DFT results

Compound; Symmetry; Functional; DOS(EF) [per eV per atom]
monoclinic Pt₄Mg₃Sc₂; C2/m, no. 12; DFT (r2SCAN); 0.30
orthorhombic Co₂Ti₂Zr; Cmc2₁, no. 36; DFT (r2SCAN); 0.86